gas-phase dissociative electron attachment e⁻ + Ru(allyl)Br → RuBr⁻ + allyl / B2GP-PLYP-D3(BJ)//ωB97X-D3(BJ) (remark: not checked against measurements) / reaction threshold energy from thermochemistry at 0 K 1.82 eV